Calculated properties

According to DFT-PBEsol, tetragonal CaLi₂SiTe₄ in #121 has a ρ_calc of 4.412 g/cm^3, a mean nearest-neighbor separation of 2.675 Å, an a of 7.468 Å, a cell parameter along the c axis of 7.997 Å and an average nearest-neighbor distance at the 4-coordinate Ca site of 3.305 Å.
At the r²SCAN+D3(BJ) level, 1T-Nb₂CS₂ in #164 (+1.5% shear strain between [1-100] and [0001]) shows an average DOS within approximately ±0.2 eV of the Fermi level of 0.288 states/eV per atom, a strain energy E_s of 0.256 meV atom⁻¹ and a shear component of the stress tensor of 0.336 GPa.
At the hybrid DFT (HSE06) level, orthorhombic Ti₅Co₆Cu in #71 shows an average DOS within approximately ±0.4 eV of the Fermi level of 0.388 states/eV per atom.
At the SCAN+rVV10 level, triclinic C₄H₅N₃O₂ in #1 (at 3 GPa) shows a calculated band gap of 2.2 eV.
According to SevenNet-l3i5 (machine-learned potential), tetragonal Cs₃RbO₂ in #115 (remark: without LO-TO splitting) has a highest optical phonon frequency at Γ of 223 cm-1.
According to OFR2, orthorhombic Mn₃NP in #63 (spins alternating (100) planes) has a magnetization M of 0.0 μ_B/atom.
At the DFT (LDA) level, tetragonal Nb₈Ru in #139 shows an average DOS within approximately ±0.2 eV of the Fermi level of 0.966 states/eV per atom.
According to hybrid DFT (HSE06), monoclinic In₈AlGaP₆Sb₄ in #5 has a calculated band gap of 0.6 eV.